We ran DFT-PBEsol on AgSbS (C2/m) (at 3 GPa) and found that its wavenumber of the lowest-lying optical phonon at the Brillouin zone centre (negative if imaginary) is 39.97 cm-1.
When TiZr2V (F-43m, No. 216) is calculated with MACE-MPA-0 (machine-learned potential), the wavenumber of the lowest-lying optical phonon at the Brillouin zone centre (negative if imaginary) is -63.14 cm-1.
When CsRbHCl (R3m, No. 160) (ε_biax = +0.8% in the (0001) plane) is calculated with DFT-r2SCAN, the wavenumber of the lowest-lying optical phonon at the Brillouin zone centre (negative if imaginary) is 50.36 cm-1.
When CaSF (C2/m) is calculated with PET-MAD-S 1.6 (machine-learned potential), the wavenumber of the lowest-lying optical phonon at the Brillouin zone centre (negative if imaginary) is 85.19 cm-1.
When ScTi2InC (P4/mmm, No. 123) is calculated with N12, the wavenumber of the lowest-lying optical phonon at the Brillouin zone centre (negative if imaginary) is 145.2 cm-1.
When Zr2Co2Cu (Immm, No. 71) is calculated with DFT-r2SCAN, the wavenumber of the lowest-lying optical phonon at the Brillouin zone centre (negative if imaginary) is 133.0 cm-1.
When paraelectric BaAl2O4 (uniaxial strain ε = +0.75% along [1-100]) is calculated with B3LYP+SOC, the wavenumber of the lowest-lying optical phonon at the Brillouin zone centre (negative if imaginary) is 39.97 cm-1.
We ran PET-OMat-S (machine-learned potential) on Ti3Os (Immm) and found that its wavenumber of the lowest-lying optical phonon at the Brillouin zone centre (negative if imaginary) is 144.3 cm-1.
We ran DFT-r2SCAN on TiIrGe (P-6m2, No. 187) (uniaxial strain ε = -1.5% along [0001]) and found that its wavenumber of the lowest-lying optical phonon at the Brillouin zone centre (negative if imaginary) is 114.7 cm-1.
We ran DFT-PBEsol on MgSc2SnO6 (R3, No. 146) (external pressure of 4 GPa) and found that its wavenumber of the lowest-lying optical phonon at the Brillouin zone centre (negative if imaginary) is 192.0 cm-1, its orientationally averaged electronic relative permittivity ε_r,∞ is 4.353, its mean long-wavelength refractive index is 2.086 and its refractive index difference n_e − n_o is -0.064.
When C49 HfSi2 (Cmcm) is calculated with PET-OMat-S (machine-learned potential), the wavenumber of the lowest-lying optical phonon at the Brillouin zone centre (negative if imaginary) is 103.1 cm-1.
When In2Al3N5 (I-4m2, No. 119) (cell parameters taken from In2Ga3N5) is calculated with DFT-PBEsol, the wavenumber of the lowest-lying optical phonon at the Brillouin zone centre (negative if imaginary) is 90.35 cm-1.